{"compound": "bare Mo(110) slab", "system": "surface Mo atom (bonded to 10 Mo, and to F and N of the adsorbate; 0.1 Å above the adsorbate-free surface's top heavy atom) beside reacted NF3 (split into N (on Mo) and 3 × F (on Mo)), areal coverage of 0.89 per square nanometer", "method": "r2SCAN+rVV10", "remark": "other products may be lower", "minimum Mo–Mo bond length [Å]": 2.64, "longest Mo-Mo bond distance [Å]": 3.18, "surface–adsorbate Mo–F bond length [Å]": 2.26, "surface–adsorbate Mo–N bond length [Å]": 2.40}